DFT results

Q: What does ωB97M(2)//PBE0-D3(BJ) give for the gas-phase reaction SiH2(NMe2)2 → SiH(NMe2) + HNMe2 (remark: not checked against measurements)?
A: The ΔrH(298 K) is 206.2 kJ/mol.

Q: What does r2SCAN-D4//ωB97X-D3(BJ) give for the gas-phase reaction HfCl4 + cyclo[OSiH2OSiH2OSiH2OSiH2] → Hf(OSiH2OSiH2OSiH2OSiH2Cl)Cl3 (second reactant: a molecular model of a siloxane ring of four Si; surface modeled: silica) (remark: not checked against measurements; the new group bends back onto the metal, which a surface may not allow)?
A: The reaction enthalpy ΔHr (298 K) is -18.7 kJ/mol.

Task: estimate the r2SCAN-D4//PBE0-D3(BJ) result for the gas-phase reaction Ru(EtCp)(dmpd) → Ru(cyclo[C(CH2)CHCHCHCH])(dmpd) + CH3 (dmpd: 2,4-dimethylpentadienyl) (remark: not checked against measurements).
Answer: heat of reaction, ΔH, at 298 K 296.3 kJ/mol

Task: estimate the PW6B95-D3(BJ)//ωB97X-D3(BJ) result for the gas-phase abstraction MoBr4 + CH3 → MoBr3 + CH3Br (remark: the same calculation in ωB97M-V missed its lab check on transition metals' reaction enthalpies).
Answer: reaction enthalpy ΔHr (298 K) -9.9 kJ/mol

Task: estimate the r2SCAN-D4//ωB97X-D3(BJ) result for the gas-phase ligand exchange Rh(Me-amd)(CO)2 + AlH3 → RhH(CO)2 + AlH2(Me-amd) (Me-amd: N,N'-dimethylacetamidinate) (remark: not checked against measurements).
Answer: reaction enthalpy ΔHr (298 K) -54.9 kJ/mol

Q: What does r2SCAN-D4//PBE0-D3(BJ) give for the gas-phase reaction RuOF → RuO + F (remark: not checked against measurements; a ground state's spin is unsure; spin-orbit coupling is treated only roughly)?
A: The heat of reaction, ΔH, at 298 K is 439.5 kJ/mol.

Task: estimate the CCSD(T)//PBE0-D3(BJ) result for the gas-phase reaction SnMe3(NHtBu) → SnMe3(NH2) + Me2C=CH2 (remark: not checked against measurements).
Answer: ΔrH(298 K) 65.0 kJ/mol

Q: What does ωB97M-V//PBE0-D3(BJ) give for the gas-phase reaction Mg(NEtMe)2 + NH3 → Mg(NH2)(NEtMe) + HNEtMe (remark: not checked against measurements)?
A: The ΔrH(298 K) is -4.0 kJ/mol, the Gibbs free energy change of the reaction at 298 K and 1 bar is -17 kJ/mol, the Gibbs free energy change of the reaction at 500 K and 1 bar is -27 kJ/mol and the Gibbs free energy change of the reaction at 700 K and 1 bar is -38 kJ/mol.

Q: What does rev-vdW-DF2//PBE0-D3(BJ) give for the gas-phase reaction AlH(CH3)2 → Al(CH2)(CH3) + H2 (remark: not checked against measurements)?
A: The heat of reaction, ΔH, at 298 K is 249.9 kJ/mol.

Task: estimate the ωB97M-V//ωB97X-D3(BJ) result for the gas-phase reaction Hf(N(CH3)2)3Cp + Si(NH2)4 → Hf(NHSi(NH2)3)(N(CH3)2)3 + CpH (second reactant: a molecular model of an amino group; surface modeled: silicon nitride) (remark: not checked against measurements; the new group bends back onto the metal, which a surface may not allow).
Answer: reaction enthalpy ΔHr (298 K) 38.8 kJ/mol, ΔG_rxn (100 °C, 1 bar) 31.5 kJ/mol, ΔG_rxn (200 °C, 1 bar) 30.7 kJ/mol, ΔG_rxn (300 °C, 1 bar) 30.2 kJ/mol and ΔG_rxn (400 °C, 1 bar) 29.9 kJ/mol

Task: estimate the ωB97M-V//ωB97X-D3(BJ) result for the gas-phase ligand-exchange reaction BCl3 + SiH3N(CH3)2 → BCl2N(CH3)2 + SiH3Cl (remark: not checked against measurements).
Answer: reaction enthalpy ΔHr (298 K) -107.6 kJ/mol, ΔG_rxn (100 °C, 1 bar) -103.1 kJ/mol, ΔG_rxn (200 °C, 1 bar) -101.8 kJ/mol, ΔG_rxn (300 °C, 1 bar) -100.4 kJ/mol and ΔG_rxn (400 °C, 1 bar) -99.0 kJ/mol

Q: What does ωB97M(2)//PBE0-D3(BJ) give for the gas-phase reaction ZnH(SiMe3) → Zn + SiHMe3 (remark: not checked against measurements)?
A: The ΔrH(298 K) is -20.0 kJ/mol.

Task: estimate the ωB97M(2)//PBE0-D3(BJ) result for the gas-phase reaction InH2(OMe) → InH + MeOH (remark: not checked against measurements).
Answer: ΔrH(298 K) 41.7 kJ/mol

Task: estimate the RPBE//PBE0-D3(BJ) result for the gas-phase reaction IrCl(CO)3 → IrCl(CO)2 + CO (remark: not checked against measurements).
Answer: heat of reaction, ΔH, at 298 K 115.1 kJ/mol

Q: What does r2SCAN-D4//PBE0-D3(BJ) give for the gas-phase reaction RuCl3 + H2 → RuHCl2 + HCl (remark: not checked against measurements)?
A: The ΔrH(298 K) is 30.8 kJ/mol.

Task: estimate the PBE0-D3(BJ) result for the gas-phase reaction Ge(OiPr)4 + NH3 → Ge(NH2)(OiPr)3 + iPrOH (remark: not checked against measurements).
Answer: ΔrH(298 K) 26.3 kJ/mol and reaction entropy at a temperature of 298 K and a pressure of 1 bar 46 J/(mol K)

Task: estimate the PBE0-D3(BJ)//ωB97X-D3(BJ) result for the gas-phase ligand exchange MoOCl3 + SiH(CH3)3 → MoH(O)Cl2 + SiCl(CH3)3 (remark: not checked against measurements).
Answer: reaction enthalpy ΔHr (298 K) -24.9 kJ/mol

Q: What does CCSD(T)//PBE0-D3(BJ) give for the gas-phase reaction Ta(OEt)5 → TaH(OEt)4 + MeCHO (remark: not checked against measurements)?
A: The ΔrH(298 K) is 202.3 kJ/mol.

Task: estimate the CCSD(T)//PBE0-D3(BJ) result for the gas-phase reaction Ge(acac)2 + H2O → Ge(OH)(acac) + Hacac (acac: acetylacetonato) (remark: not checked against measurements).
Answer: ΔrH(298 K) 6.3 kJ/mol

Task: estimate the RPBE//PBE0-D3(BJ) result for the gas-phase reaction CHCCHCHCHO → CHCHCCH + HCO (remark: not checked against measurements).
Answer: heat of reaction, ΔH, at 298 K 382.5 kJ/mol

Q: What does r2SCAN-D4//PBE0-D3(BJ) give for the gas-phase reaction CH2CCHCCH → CHCCHCCH + H (remark: not checked against measurements)?
A: The heat of reaction, ΔH, at 298 K is 339.3 kJ/mol.

Task: estimate the PBE0-D3(BJ)//ωB97X-D3(BJ) result for the gas-phase reaction of WF6 with CH3CH(CH3)OH to form W(CH3CH(CH3)O)F5 by proton transfer and HF elimination (remark: the same calculation in ωB97M-V missed its lab check on transition metals' reaction enthalpies).
Answer: reaction enthalpy ΔHr (298 K) -28.5 kJ/mol

Task: estimate the PBE0-D3(BJ) result for the gas-phase reaction CH2CCCCH2 → CH2CCCCH + H.
Answer: heat of reaction, ΔH, at 298 K 335.0 kJ/mol and entropy change on reaction at a temperature of 298 K and a pressure of 1 bar 125 J/(mol K)

Task: estimate the r2SCAN-D4//PBE0-D3(BJ) result for the gas-phase reaction Si(NMe2)4 + HF → SiF(NMe2)3 + HNMe2 (remark: not checked against measurements).
Answer: ΔrH(298 K) -97.4 kJ/mol